DFT results

When a free-standing 2D crystal of Ga3TeSeS is calculated with PBEsol (remark: doubtful), the ionization energy is 5.20 eV.